Calculated properties

Al2SrBr8 (P2/c) was studied in DFT-HSE06, where its calculated Eg (monolayer) equals 5.58 eV.